1. Mg<sub>14</sub>CoZn (Amm2): r²SCAN Co atomic magnetic moment μ(Co) 1.81 μ_B
2. InPuCl4 (C2/c): r2SCAN+U Pu atomic magnetic moment μ(Pu) 4.70 μ_B